First-principles data

formula; symmetry; case; theory; remark; result
PdTe₅; C2/m, no. 12; +1% biaxial strain in the (001) plane; GGA-PBEsol; doubtful: it relaxed to a cell whose proportions differ from the given one's by over 8%; "589 nm reflectivity 79.78 %; 589 nm refractive index 1.851; optical extinction coefficient at a wavelength of 589 nm 5.337; 193 nm refractive index 1.649; optical extinction coefficient at a wavelength of 193 nm 1.604"
Hf2V6SiGe3; C2; -; GGA-PBEsol; -; "589 nm reflectivity 55.94 %; 589 nm refractive index 3.202; 193 nm refractive index 1.957; optical extinction coefficient at a wavelength of 193 nm 2.444"
Sn2WMoS8; P3m1; -; r²SCAN; -; "589 nm reflectivity 37.06 %; 589 nm refractive index 3.956; optical extinction coefficient at a wavelength of 589 nm 0.762; 193 nm refractive index 2.352; optical extinction coefficient at a wavelength of 193 nm 2.437"
ZrIrCuAl; F-43m; -; GGA-PBEsol; -; "589 nm reflectivity 49.84 %; 589 nm refractive index 3.881; optical extinction coefficient at a wavelength of 589 nm 2.670; 193 nm refractive index 1.659; optical extinction coefficient at a wavelength of 193 nm 2.487"
Ta3Pt5; Cmmm; -; r²SCAN; -; "589 nm reflectivity 57.51 %; 589 nm refractive index 3.864; optical extinction coefficient at a wavelength of 589 nm 3.566; 193 nm refractive index 1.695; optical extinction coefficient at a wavelength of 193 nm 2.341"
In₇N₂P₅; I-4m2, no. 119; -; r²SCAN; -; "589 nm reflectivity 29.55 %; 589 nm refractive index 3.231; 193 nm refractive index 1.631; optical extinction coefficient at a wavelength of 193 nm 2.478"
Ca₃In₂O₆; I4/mmm, no. 139; at 12 GPa; HSE; -; "589 nm reflectivity 9.819 %; 589 nm refractive index 1.913; optical extinction coefficient at a wavelength of 589 nm 0.000; 193 nm refractive index 2.280; optical extinction coefficient at a wavelength of 193 nm 0.305"
YAgCuCd; F-43m, no. 216; -; r²SCAN; -; "589 nm reflectivity 68.83 %; 589 nm refractive index 1.044; optical extinction coefficient at a wavelength of 589 nm 3.036; 193 nm refractive index 0.920; optical extinction coefficient at a wavelength of 193 nm 2.061"
L12 TiAl₃; -; +1.5% biaxial strain in the (001) plane; GGA-PBEsol; -; "589 nm reflectivity 51.27 %; 589 nm refractive index 3.181; optical extinction coefficient at a wavelength of 589 nm 2.937; 193 nm refractive index 0.645; optical extinction coefficient at a wavelength of 193 nm 2.988"
SbTeSe₃; P2₁/m, no. 11; at 4.5 GPa; r²SCAN; -; "589 nm reflectivity 53.47 %; 589 nm refractive index 4.546; optical extinction coefficient at a wavelength of 589 nm 2.885; 193 nm refractive index 0.963; optical extinction coefficient at a wavelength of 193 nm 1.765"
SnPtNi₆; P4/mmm, no. 123; -; r²SCAN; -; "589 nm reflectivity 67.67 %; optical extinction coefficient at a wavelength of 589 nm 4.158; 193 nm refractive index 1.443; optical extinction coefficient at a wavelength of 193 nm 1.950"
Ca₂OsBiO₆; R-3, no. 148; -1% biaxial strain in the (0001) plane; GGA-PBEsol; -; "589 nm reflectivity 22.76 %; 589 nm refractive index 2.685; optical extinction coefficient at a wavelength of 589 nm 0.571; 193 nm refractive index 1.885; optical extinction coefficient at a wavelength of 193 nm 1.181"
Hf₂C; Pnma, no. 62; -; GGA-PBEsol; -; "589 nm reflectivity 42.01 %; 589 nm refractive index 2.526; optical extinction coefficient at a wavelength of 589 nm 2.234; 193 nm refractive index 2.030; optical extinction coefficient at a wavelength of 193 nm 1.696"
RuNiPt5Al; Pmm2; -; GGA-PBEsol; -; "589 nm reflectivity 66.05 %; 589 nm refractive index 2.809; optical extinction coefficient at a wavelength of 589 nm 4.311; 193 nm refractive index 1.622; optical extinction coefficient at a wavelength of 193 nm 1.566"
MgTiCdGa; Pmmm, no. 47; -1% biaxial strain in the (010) plane; LAK; -; "589 nm reflectivity 47.96 %; 589 nm refractive index 3.305; optical extinction coefficient at a wavelength of 589 nm 2.621; 193 nm refractive index 0.808; optical extinction coefficient at a wavelength of 193 nm 2.626"
CuAl₃In₂Se₈; P-4, no. 81; -; evGW0@r²SCAN; -; "589 nm reflectivity 21.34 %; 589 nm refractive index 2.701; optical extinction coefficient at a wavelength of 589 nm 0.192; 193 nm refractive index 2.592; optical extinction coefficient at a wavelength of 193 nm 1.688"
RbGeO; I4/mmm; -; mTASK; -; "589 nm reflectivity 74.03 %; 589 nm refractive index 0.822; optical extinction coefficient at a wavelength of 589 nm 3.057; 193 nm refractive index 1.725; optical extinction coefficient at a wavelength of 193 nm 0.447"
Cu₄Al; P2₁3, no. 198; +3% biaxial strain in the (001) plane; PBEsol+D3(BJ); -; "589 nm reflectivity 67.55 %; 589 nm refractive index 2.378; 193 nm refractive index 1.065; optical extinction coefficient at a wavelength of 193 nm 1.782"
V₂MoPb; Ama2, no. 40; -; SCAN; -; "589 nm reflectivity 61.41 %; 589 nm refractive index 3.825; optical extinction coefficient at a wavelength of 589 nm 4.045; 193 nm refractive index 1.941; optical extinction coefficient at a wavelength of 193 nm 2.212"
MgPd₃Cu₂; P-3m1, no. 164; +4.5% biaxial strain in the (10-10) plane; r²SCAN-L; -; "589 nm reflectivity 59.15 %; 589 nm refractive index 2.278; optical extinction coefficient at a wavelength of 589 nm 3.400; 193 nm refractive index 1.063; optical extinction coefficient at a wavelength of 193 nm 1.281"
Co₄AuSn₅; P4/mmm, no. 123; -; r²SCAN; -; "589 nm reflectivity 59.97 %; 193 nm refractive index 1.082"
Cu₂CdSnS₄; C2, no. 5; -; TASK; -; "589 nm reflectivity 25.10 %; 589 nm refractive index 1.976; optical extinction coefficient at a wavelength of 589 nm 1.302; 193 nm refractive index 2.102; optical extinction coefficient at a wavelength of 193 nm 1.705"
WTi₂O₆; P-31m, no. 162; -; GGA-PBEsol; -; "589 nm reflectivity 4.958 %; 589 nm refractive index 1.336; optical extinction coefficient at a wavelength of 589 nm 0.407; 193 nm refractive index 1.720; optical extinction coefficient at a wavelength of 193 nm 0.978"
MoCu₃; Pmmn, no. 59; -; r²SCAN; -; "589 nm reflectivity 57.21 %; 589 nm refractive index 3.226; optical extinction coefficient at a wavelength of 589 nm 3.506; 193 nm refractive index 1.408; optical extinction coefficient at a wavelength of 193 nm 1.762"
Ga₂Al₃InN₆; P1, no. 1; -; HSE06+BSE; -; "589 nm reflectivity 16.42 %; 589 nm refractive index 2.362"
PdPt₃Al₈; Pm-3m, no. 221; -; r²SCAN; -; "589 nm reflectivity 87.32 %; optical extinction coefficient at a wavelength of 589 nm 3.518; optical extinction coefficient at a wavelength of 193 nm 1.639"
BaBiO₃; Pm-3m, no. 221; at 2 GPa; OFR2; -; "589 nm reflectivity 4.681 %; 589 nm refractive index 1.537; optical extinction coefficient at a wavelength of 589 nm 0.118; 193 nm refractive index 2.325; optical extinction coefficient at a wavelength of 193 nm 1.183"
SnMoSe4; Cm; at 8 GPa; rev-vdW-DF2; -; "589 nm reflectivity 50.22 %; 589 nm refractive index 3.000; optical extinction coefficient at a wavelength of 589 nm 2.847; 193 nm refractive index 1.336; optical extinction coefficient at a wavelength of 193 nm 2.329"
Hf₃Pb; Pm-3m, no. 221; -; GGA-PBEsol; -; "589 nm reflectivity 48.60 %; 589 nm refractive index 2.992; optical extinction coefficient at a wavelength of 589 nm 2.710; 193 nm refractive index 1.504; optical extinction coefficient at a wavelength of 193 nm 2.752"
Cu₆CoNi; P-6m2, no. 187; -; r²SCAN; -; "589 nm reflectivity 64.49 %; 589 nm refractive index 2.194; optical extinction coefficient at a wavelength of 589 nm 3.809; 193 nm refractive index 1.063; optical extinction coefficient at a wavelength of 193 nm 1.781"
HfZr₂PtAu₂Al₃; Amm2, no. 38; -4.5% biaxial strain in the (001) plane, other dimensions held; GGA-PBEsol; -; "589 nm reflectivity 51.73 %; 589 nm refractive index 3.344; optical extinction coefficient at a wavelength of 589 nm 2.973; 193 nm refractive index 1.823; optical extinction coefficient at a wavelength of 193 nm 2.072"
Ti₅Rh₄Al; P4/mmm, no. 123; on the lattice of Ti5Mo4Al; r²SCAN; -; "589 nm reflectivity 45.33 %; 589 nm refractive index 3.379; optical extinction coefficient at a wavelength of 589 nm 2.355; 193 nm refractive index 1.068; optical extinction coefficient at a wavelength of 193 nm 2.469"